DFT results

Crystal, Symmetry, Case, Method, Remark, Result
monoclinic HfO2, P21/c, "S on O's site next to a vacancy of O, charge -2, on the O site with 3 Hf at 2.04 to 2.14 Å", r2SCAN meta-GGA, such values missed their lab check, "initial-state O 1s binding-energy shift from the perfect crystal (one atom 3.8 Å from the defect's centre, the lower in value of 2 sorts there) -0.31 eV; initial-state O 1s binding-energy shift from the perfect crystal (one atom 3.8 Å from the defect's centre, the higher in value of 2 sorts there) -0.21 eV; initial-state O 1s binding-energy shift from the perfect crystal (one atom 3.9 Å from the defect's centre) -0.23 eV; initial-state O 1s binding-energy shift from the perfect crystal (one atom 4.2 Å from the defect's centre) -0.23 eV"
the reaction Al(CH3)3* → Al(CH3)2* + CH3* on Al/Sc-terminated Al3Sc(111) precovered with 3.0 (Cp) per nm², -, 2.03 nm² cell, harmonic transition-state theory on r2SCAN+rVV10//rev-vdW-DF2, the same calculation in rev-vdW-DF2 missed its lab check on clean surfaces' barriers; the surface itself rearranges; may include a further rebuilding of the surface, "log10 of the forward rate constant in s⁻¹ (200 °C) 3.3; log10 of the forward rate constant in s⁻¹ (300 °C) 4.4; log10 of the forward rate constant in s⁻¹ (400 °C) 5.2; log10 of the backward rate constant in s⁻¹ (300 °C, per site at unit coverages) 2.7; log10 of the reaction probability per collision from the gas (300 °C, if the layer doesn't block it) -7.7"
hexagonal wurtzite Al0.67Sc0.33N with a cation-site Zn fraction of 2.08% and an anion-site O fraction of 2.08%, -, "σ = 0, Al31Sc16ZnN47O SQS (one configuration), lowest path found for P reversal of 48 f.u., no constraint on the path", r2SCAN+rVV10, -, volume per cation site (at the transition state) 23.15 Å³; c/a ratio (at the transition state) 1.487; calculated band gap (at the transition state) 3.00 eV
4H-SiC(11-20) with 0.9 HCl nm⁻² adsorbed on the initially clean surface, -, "removal of one surface atom as SiCl(g), 1.07 nm² slab cell", HSE06//r2SCAN+rVV10, not checked against measurements; an upper bound, "removal energy (at the easiest site found, with any ligands taken from the surface) 8.63 eV"
TiSi, Pnma, "added Ag atom, having taken the site of one Si, which it pushed off", r2SCAN meta-GGA, -, Bader charge of Ag -1.10 e; magnetic moment of Ag 0 μB; relaxation volume 24.8 Å³; shortest Ag-Si distance 2.30 Å; shortest Ag-Ti distance 2.66 Å
an O vacancy with 2 N in place of 2 O beside it near the interface of monoclinic HfO2(001) on amorphous SiO2, -, 0.7 Å into the monoclinic HfO2 from interface 1, HSE06 hybrid DFT, one site in one model; a metastable level; this method missed its lab check, transition level above valence band of monoclinic HfO2 (+1/0) 2.05 eV
reaction HfCp2Cl2* + SiI3* → HfCp2Cl* + SiClI3* on Si-terminated HfSi(210) (axes b < c < a), -, -, harmonic transition-state theory on rev-vdW-DF2, "this method missed its lab check on barriers; an adsorbate has partly split; only an estimate, as no saddle converged", "log10 of the forward rate constant in s⁻¹ (200 °C, per site at unit coverages) -3.7; log10 of the forward rate constant in s⁻¹ (300 °C, per site at unit coverages) -0.8; log10 of the forward rate constant in s⁻¹ (400 °C, per site at unit coverages) 1.2"
the reaction AlH(CH3)2* → Al(CH3)2* + H* on Al-terminated Al3Ta(110) precovered with 3.6 N(CH3)2 per nm², -, 1.4 nm² cell, harmonic transition-state theory on RPBE//rev-vdW-DF2, "the layer rearranges into a higher form than its reference, and a lower one may exist", "log10 of the backward rate constant in s⁻¹ (300 °C, per site at unit coverages) 6.1"
elementary step Ir(C2H4)2(acac)* → Ir(C2H4)2* + acac* over the Ir(100) slab, -, acac: acetylacetonate, r2SCAN+rVV10//rev-vdW-DF2, the same calculation in rev-vdW-DF2 missed its lab check; it probably has a faster way to split; DFT didn't follow the whole path, activation barrier from the adsorbed reactant 0.29 eV; energy of the transition state relative to the gas-phase reactant -4.00 eV
amorphous Ga-Zn oxide (Ga:Zn = 5:1), -, "O atom (of a hydroxyl; neighbours Ga at 2.08 Å (which has 5 O), Ga at 2.10 Å (5 O), Ga at 2.14 Å (5 O); H at 0.970 Å; 0.97 Å from the defect) at interstitial H (charge +1; as a hydroxyl; nearest metals Ga at 2.5 Å, Ga at 2.5 Å, Zn at 2.5 Å, Zn at 2.5 Å and Ga at 2.6 Å), 1 eV broadening, energy scale calibrated to ZnO's measured peak", LAK with a full core hole on r2SCAN geometries, not checked against measurements; a learned potential made the glass; includes a lasting rearrangement of the glass, peak cross-section of the O K-edge absorption (1st of 2 peaks) 1.84 Mb; peak cross-section of the O K-edge absorption (2nd of 2 peaks) 0.54 Mb
free-standing (001) nanosheet of β-Ga2O3 (C2/m) containing 6 layers of cations, -, "each face with 2 O swapped for NH per 37 Å² cell, 2 × 1 lateral supercell, indexing cell 12.2 × 3.0 × 5.8 Å", PBEsol on r2SCAN+rVV10 geometries, not checked against measurements, "surface energy (mean of both faces, relative to the crystal and free NH3 and H2O at 0 K) 1.43 J/m²; energy relative to the bulk β (C2/m) phase and free NH3 and H2O at 0 K 276.1 meV per cation; energy change from the bare film (per O replaced by NH, taking up NH3 and giving off H2O, negative if favorable) 0.009 eV"
zirconium boride, P6/mmm, "Os dissolved, chemical potentials bounded by the elemental phases or spontaneous vacancy formation, competing compounds not considered", PBEsol on r2SCAN geometries, not checked against measurements; may not be converged with the cell's size; this route is in doubt, "equilibrium activation energy of diffusion as an interstitial, from its most stable site (Zr-rich) 7.80 eV; equilibrium activation energy of diffusion as an interstitial, from its most stable site (B-rich) 10.95 eV"
reaction Ru(CH3)Cp(CO)2* → Ru(cyclo[CCHCHCHCH])(CH3)(CO)2* + H* on Ru(0001) precovered with 6.3 CH3 per nm², -, slab cell with a surface area of 1.59 nm², RPBE//rev-vdW-DF2, "the layer rearranges into a higher form than its reference, and a lower one may exist; the search may have missed a lower arrangement of the layer; the reactant is unbound in this method, so this means little", activation barrier from the adsorbed reactant 0.72 eV
Ge at the Σ5 (001) twist grain boundary in fcc Rh, -, one solute atom per 0.72 nm², r2SCAN meta-GGA, not checked against measurements, free-surface segregation energy from a substitutional site in bulk Rh (negative if bound) (solute left where the cleavage finds it) -0.99 eV
outward diffusive transport of O at the mixed Al–Rh termination of RhAl(110), -, "1.3 O atoms/nm², from the most stable subsurface site within 2.15 Å of the surface to the most stable surface site", rev-vdW-DF2 + harmonic transition-state theory, not checked against measurements, log10 of the rate constant in s⁻¹ (200 °C) 12.0; log10 of the rate constant in s⁻¹ (300 °C) 12.0; log10 of the rate constant in s⁻¹ (400 °C) 12.1
amorphous In-Ga mixed oxide with a molar In-to-Ga ratio of 1:2, -, "O atom (bonded to 2 In and 1 Ga; 3.03 Å from the defect) at interstitial H (charge -1; as H on metal; nearest metals Ga at 1.6 Å, In at 2.5 Å, Ga at 2.7 Å, Ga at 2.8 Å and In at 3.5 Å)", LAK on r2SCAN geometries, such values missed their lab check; a learned potential made the glass; usually not the lowest form at this charge; includes a lasting rearrangement of the glass, quadrupole coupling C_Q of ¹⁷O 3.75 MHz